Computed values

Task: estimate the DFT (r2SCAN) result for interstitial N in WSi2 (I4/mmm) (most stable site, N next to 2 Si and 2 W).
Answer: nearest N–Si separation 1.76 Å, nearest N–W separation 2.05 Å and N offset from the nearest ideal Si position 1.66 Å